Computed values

DFT-PBEsol run on tetragonal MnCu7 in I4/mmm finished: total magnetic moment per atom = 0.00 Bohr magnetons per atom